Calculated properties

clean W(100) surface, one impact of a neutral 8 eV He atom, incident along the normal, on a line that passes 0.93 Å from W at the top and 1.44 Å from W 1.5 Å below the top, slab at 0 K by r2SCAN molecular dynamics (remark: not checked against measurements; one trajectory, not a mean) => kinetic energy of the scattered He 7.62 eV, percentage of initial kinetic energy retained by the reflected helium 95.2 %, exit angle of the scattered He from the surface normal 49 °, angle through which the reflected He projectile is deflected from its original direction 131 °